Calculated properties

r²SCAN on r²SCAN+rVV10 geometries predicts that a free-standing (001) film of 6 cation layers cut from monoclinic (P21/c) HfO2 (2×1 cell, bare, doped with 2 Dy for Hf and 1 O vacancy per 53 Å² cell, dopants in the middle layers) (remark: not checked against measurements) has an E$_{sol}$(Dy) per Dy, bixbyite Dy$_{2}$O$_{3}$ absorbed, monoclinic HfO$_{2}$ expelled of 0.819 eV per Dy and an absolute difference in vacuum-level step between the doped and undoped films of 0.48 eV.

r²SCAN on r²SCAN+rVV10 geometries gives a free-standing ZrO$_{2}$ slab (parent phase: monoclinic P21/c, orientation: (001), cation layers: 6) (2x1 cell, bare film, Dy-doped at 2 Zr sites with 1 O vacancy, cell area 54 Å², dopants in the 2nd cation layer) (remark: not checked against measurements; includes a lasting rearrangement of the host) an E$_{sol}$(Dy) per Dy, bixbyite Dy$_{2}$O$_{3}$ absorbed, monoclinic ZrO$_{2}$ expelled of -0.063 eV per Dy and a change in vacuum-level offset upon doping (face nearer the dopants minus far face) of -0.56 eV.